DFT results

- wz-ZnO with a cation-site Be concentration of 25%, σ = 0, single SQS configuration, Zn36Be12O48: r²SCAN (remark: the same calculation in r2SCAN+rVV10 missed its lab check) optical permittivity perpendicular to c 3.85, optical permittivity along c 3.93